{"compound": "the reaction cyclo[C(C(C)(CH))CHCHC(CH2)CHCH]* + O* → cyclo[C(C(C)2)CHCHC(CH2)CHCH]* + OH* on Ru(0001)", "method": "optB88-vdW//rev-vdW-DF2", "remark": "not checked against measurements", "ΔE of reaction with adsorbates at infinite separation [eV]": 0.65}
{"compound": "elementary step MoOCl4* + * → MoCl4* + O* on Mo(321)", "method": "optB88-vdW//rev-vdW-DF2", "remark": "the same calculation in rev-vdW-DF2 missed its lab check; it probably has a faster way to split; only an estimate, as no saddle converged; further bonds break past the saddle", "activation energy from the adsorbed reactant [eV]": 0.26, "TS energy vs. gas-phase reactant [eV]": -6.53}